At the MACE-MPA-0 (machine-learned potential) level, PtPN in P2₁3 shows a bulk modulus of 133 GPa.
According to PBEsol, Na₂HfZr₃N₆ in Cm has a bulk modulus of 139 GPa.
According to PET-MAD-S 1.6 (machine-learned potential), Y₃Cu₂PdIn₃ in P6̄2m (remark: doubtful: it relaxed to a cell whose proportions differ from the given one's by over 8%) has a bulk modulus of 75 GPa.
According to PET-MAD-S 1.6 (machine-learned potential), RbKPdBr₂Cl₂ in P2/m has a bulk modulus of 13 GPa.
At the PBEsol level, Li₃WO₃F₃ in R3 shows a bulk modulus of 64 GPa.
According to r2SCAN, CdAlSbS in R3m has a bulk modulus of 56 GPa.
According to PBEsol, HfTiBS in P6₃mc has a bulk modulus of 161 GPa.
At the PBEsol level, TiIr₂Al in I4/mmm shows a bulk modulus of 252 GPa.
According to PBEsol, FrKBr2 in R-3m has a bulk modulus of 13 GPa.
At the PBEsol level, In₇AsSb₆ in R3m shows a bulk modulus of 44 GPa.
According to PBEsol, Ti₂WAl in P4/mmm has a bulk modulus of 154 GPa.
At the PBEsol level, Ca₂SnSe₂S in Imm2 shows a bulk modulus of 55 GPa.
At the EAM (force field) level, Pt₄AgTi₄Cu in Pmm2 shows a bulk modulus of 148 GPa.
At the rVV10 level, Pb2In2STe4 in P-3m1 shows a bulk modulus of 35 GPa.
At the PET-OMAD-S (machine-learned potential) level, Hg3MgS2Se2 in Cmm2 shows a bulk modulus of 53 GPa.
According to PBEsol, Cs₂Na₂HgAs₂ in R3̄m has a bulk modulus of 15 GPa.
According to PET-OMat-S (machine-learned potential), CrFePt₂ in I4̄m2 has a bulk modulus of 195 GPa.
According to vdW-DF3-opt2, Cs2CaI2Cl2 in I4/mmm has a bulk modulus of 15 GPa.
At the HISS level, Ga₂Al₂As₂PSb in P2 shows a bulk modulus of 77 GPa.
At the PET-MAD-S 1.6 (machine-learned potential) level, ScInAuAl in Pmmm shows a bulk modulus of 84 GPa.
According to PBEsol, Li₂MgHfSe₄ in P2/m has a bulk modulus of 48 GPa.
At the r2SCAN level, Nb₂MoRu in Fm3̄m shows a bulk modulus of 242 GPa.
According to PBEsol, YInF6 in Fm-3m has a bulk modulus of 84 GPa.
According to PET-OMat-S (machine-learned potential), ordered MgSb₁.₂₅As₀.₇₅ in P1 has a bulk modulus of 34 GPa.
At the MACE-MPA-0 (machine-learned potential) level, Cd3SbCl3 in Pm shows a bulk modulus of 15 GPa.
According to PET-OMAD-S (machine-learned potential), aluminum niobate (AlNbO₄) in P2/c has a bulk modulus of 204 GPa.
According to HSE06, gallium tantalate (GaTaO₄) in F4̄3m has a bulk modulus of 98 GPa.
At the PBEsol level, Hf₂MoPd in Fm3̄m shows a bulk modulus of 177 GPa.
According to Stillinger-Weber (force field), Cd₆TeS₄Se in Cm has a bulk modulus of 56 GPa.
At the PBEsol level, TiZr₂Zn₃ in P4/mmm shows a bulk modulus of 121 GPa.
According to PET-OMat-S (machine-learned potential), Ta₄Nb₂MoW₅ in I4mm has a bulk modulus of 231 GPa.
At the SevenNet-0 (machine-learned potential) level, ordered PbSe₀.₂Te₀.₈ in R3̄m shows a bulk modulus of 39 GPa.